First-principles data

1. Fe1 Ru2 V3 (space group No. 123): DFT (r2SCAN) formation energy -0.23 eV/atom
2. B2 Li1 O6 Sb1 (space group No. 14): DFT (r2SCAN) hole mass (at 6° from the normal to the ab plane) 2.8 m_e, hole mass (along b) 12 m_e, hole mass (at 6° from a) 12 m_e